Formula; Symmetry; Theory; Result
Ag2RhF5; Cmcm; r2SCAN shifted to the HSE06 gap; "refractive index along the a axis at 589 nm 1.91; refractive index for 589 nm light polarised parallel to the b-axis 1.83; RI at 589 nm (along c) 1.79"
RbCrUO6; P21/c; r2SCAN+U shifted to the HSE06 gap; "refractive index at 589 nm at 7° to the c axis 1.95; refractive index for 589 nm light polarised parallel to the b-axis 1.99; n(589 nm) nearly ⊥ bc 2.05"
TlCrO4; Pnma; r2SCAN shifted to the HSE06 gap; "refractive index along the a axis at 589 nm 2.41; refractive index for 589 nm light polarised parallel to the b-axis 2.34; RI at 589 nm (along c) 2.36"
CaPd2F8; C2/m; r2SCAN shifted to the HSE06 gap; "refractive index at 589 nm normal to the bc plane 1.75; refractive index for 589 nm light polarised parallel to the b-axis 1.78; RI at 589 nm (along c) 2.47"